Simulation summary

a-Sc-Hf-Zr-O-N (cation ratio Sc:Hf:Zr = 37:35:28, N/(N+O) = 0.12)
functional: r²SCAN+rVV10
remark: a learned potential made the glass; this method failed its lab check; its conductivities tend to be low
Allen-Feldman thermal conductivity at 600 K: 1.10 W/m-K

a-Ge–Si–Se (25 at.% Ge, 11 at.% Si and 64 at.% Se)
functional: r²SCAN+rVV10
remark: a learned potential made the glass; this method failed its lab check; its conductivities tend to be low
Allen-Feldman thermal conductivity at 600 K: 0.156 W/m-K

a-HfSiSrZrO<sub>x</sub> (Hf:Si:Sr:Zr = 54:24:11:11)
functional: r²SCAN+rVV10
remark: a learned potential made the glass; this method failed its lab check; its conductivities tend to be low
Allen-Feldman thermal conductivity at 600 K: 0.799 W/m-K

a-Si<sub>0.408</sub>C<sub>0.592</sub>:H (29 at.% H, mass density 2.034 g cm⁻³)
functional: r²SCAN+rVV10
remark: a learned potential made the glass; this method failed its lab check; its conductivities tend to be low
Allen-Feldman thermal conductivity at 600 K: 0.932 W/m-K